Calculated properties

According to DD-RSH-CAM with spin-orbit coupling, Na1 Se4 Tl3 in I422, tetragonal has a calculated E_gap of 1.67 eV.

According to r²SCAN, Ba2 Fe1 O6 Os1 in P3̄m1, trigonal has a calculated E_gap of 0.88 eV.

According to HSE06, Se7 W2 in P3m1, trigonal has a calculated E_gap of 1.45 eV.

According to r2SCAN+rVV10, Cr1 I2 in P3̄1m, trigonal has a calculated E_gap of 0.00 eV.

At the HSE06 level, O5 P1 Sb1 in C2/c, monoclinic shows a calculated E_gap of 4.84 eV.

According to HSE06, Ba1 Ga2 Se4 in I4̄, tetragonal has a calculated E_gap of 3.05 eV.

According to HSE06, IrTeI in P21/m has a calculated E_gap of 1.38 eV.

At the r2SCAN+U level, Co1 Cs2 F6 Tl1 in Fm3̄m, cubic shows a calculated E_gap of 1.52 eV.

According to HSE06, F1 K1 O2 Sn1 in P4/mmm, tetragonal has a calculated E_gap of 1.54 eV.

According to r²SCAN, Co1 Sc1 Si1 Zr1 in Amm2, orthorhombic has a calculated E_gap of 0.00 eV.

According to HSE06, Bi2 I5 Li11 in R3m, rhombohedral has a calculated E_gap of 1.13 eV.

At the HSE06 level, Be1 Cl4 Li2 in Fd3̄m, cubic shows a calculated E_gap of 7.08 eV.